First-principles data

Compound & Space group & Method & Remark & Formation energy [eV/atom] \\
\hline
ordered MnCo$_{2}$Si$_{0.75}$Ge$_{0.25}$ & Pm$\bar{3}$m, no. 221 & PBEsol & - & -0.43 \\
Rh$_{3}$Ni & Pm$\bar{3}$m, no. 221 & LDA & doubtful: it includes the strain energy of another functional's geometry & 0.09 \\
Mg2Cd3Te5 & Imm2 & TM & doubtful: it includes the strain energy of another functional's geometry & -0.53 \\
KBiSSe & R3m & rMS-RPBEl & doubtful: it includes the strain energy of another functional's geometry & -0.71 \\
BaAg$_{2}$GeS$_{4}$ & I$\bar{4}$2m, no. 121 & LDA & doubtful: it includes the strain energy of another functional's geometry & -0.84 \\
Cs$_{2}$H$_{2}$S$_{4}$Th & P$\bar{1}$ & optPBE-vdW & doubtful: it includes the strain energy of another functional's geometry & -1.35 \\
H$_{3}$InNF$_{3}$ & Aem2, no. 39 & PBEsol+D3(BJ) & - & -1.64 \\
ordered Mg$_{0.2}$Cd$_{0.4}$Hg$_{0.4}$Se & I$\bar{4}$m2, no. 119 & WC & - & -0.59 \\